formula & symmetry & system & functional & remark & result \\
\hline
Li2MgIr & P-43m & Cd substituting for Mg (next to 4 Ir, 4 Li and 6 Mg), 1 in 8 & r²SCAN-L & - & mean density of states in a window of roughly ±0.4 eV centred on EF 0.333 states/eV per atom \\
Li2SOH2 & #31 & - & SevenNet-l3i5 (machine-learned potential) & doubtful: it relaxed to a cell whose proportions differ from the given one's by over 8% & maximum zone-centre phonon frequency ω_max of the modelled cell 3683 cm-1; LiOH–LiSH mixing energy (Ama2 endmembers as reference) 49.06 meV atom⁻¹ \\
Ga3AlN4 & #160 & (11-20)-oriented surface, 4.7 Å film & r²SCAN+D4 & - & electron affinity (EA) 3.9 eV \\
Hf6In2N & #164 & (0001)-oriented surface, 20.4 Å film & vdW-DF3-opt2 & - & workfunction 4.5 eV \\
Zr3TiN4 & #2 & V_{Zr} (q = 0) defect (site 2 of 2), 32-atom cell & r2SCAN & - & average outward movement of the atoms coordinating the defect site 0.084 Å; largest displacement magnitude among host-lattice atoms 0.158 Å \\
CaIrGaAl & #160 & (11-20)-oriented surface, 17.1 Å film & r2SCAN & - & mean nearest-neighbour distance 2.603 Å; separation of the film's two opposite outermost atomic planes 15.13 Å; shortest nearest-neighbor distance 2.406 Å \\
anti-ThCr2Si2-type La2BiO2 & - & Mo_{Bi} defect, 1 in 5 & PBEsol & - & substitutional energy 5.4 eV \\
Na4AgI5 & #166 & - & PET-OMat-S (machine-learned potential) & - & V/N 34 A^3/atom \\